First-principles data

amorphous In-Ga-O with In:Ga = 1:2, O atom (bonded to 3 Ga; 2.76 Å from the defect) at an O vacancy holding one H (charge -1; as H on metal; the missing O was bonded to 3 Ga; nearest metals Ga at 1.9 Å, Ga at 2.1 Å, Ga at 2.4 Å, Ga at 2.7 Å and Ga at 3.4 Å) by r2SCAN (remark: not checked against measurements; a learned potential made the glass; it may ionize in a larger cell; metals trap two of the electrons, and in HSE06 such forms are almost never as stable as charge +1; without the cell's charged background, about 0.2 eV higher per unit of positive charge; with the core hole its sign may differ) -> initial-state O 1s binding-energy shift (relative to its element's mean in the defect-free film) 0.32 eV, initial-state O 1s binding-energy shift (relative to the same atom without the defect) -0.01 eV
zinc-blende GeSi (F-43m), interstitial F, ordered model, charge +1, no free-carrier scattering, 1e20 defects/cm³ by r2SCAN + T-matrix and Boltzmann transport (remark: this method missed its lab check on dopants that give free carriers; the real, disordered material conducts heat much less well; rough, as an atom is too loosely held to be harmonic; its structure depends on the supercell's size) -> lattice thermal conductivity at 300 K (free paths limited by boundaries to 20 nm) 8.44 W/(m K), lattice thermal conductivity at 300 K (free paths limited by boundaries to 100 nm) 19.1 W/(m K), lattice thermal conductivity at 300 K (free paths limited by boundaries to 1000 nm) 38.0 W/(m K)
amorphous Ga-Zn-O with Ga:Zn = 2:1, O atom (neighbours Ga at 1.87 Å (which has 4 O), Ga at 1.94 Å (3 O), Zn at 1.94 Å (3 O); 2.87 Å from the defect) at an O vacancy (charge +1; the missing O was bonded to 2 Ga and 1 Zn; nearest metals Ga at 1.9 Å, Zn at 2.5 Å, Zn at 2.9 Å, Ga at 3.2 Å and Ga at 3.5 Å) by LAK on r2SCAN geometries (remark: not checked against measurements; a learned potential made the glass; this form is never the stable one in HSE06) -> isotropic ¹⁷O hyperfine coupling -151 MHz, principal ¹⁷O hyperfine value (smallest in size) -141 MHz, principal ¹⁷O hyperfine value (middle in size) -142 MHz, principal ¹⁷O hyperfine value (largest in size) -171 MHz
SiCl2(ads) → SiCl(ads) + Cl(ads) on Mo3Si(110) (Si termination, C precoverage 8.9 nm⁻²), 1.35 nm² cell by r2SCAN+rVV10//rev-vdW-DF2 (remark: the same calculation in rev-vdW-DF2 missed its lab check on clean surfaces' barriers; the surface itself rearranges; an adsorbed state may be short-lived; the saddle has no imaginary mode on a rigid slab; may include a further rebuilding of the surface) -> activation barrier from the adsorbed reactant 0.61 eV